{"formula": "Rh₁₀As₄P", "sg": "R-3m, #166", "xc": "r²SCAN", "calculated bandgap energy [eV]": 0.00}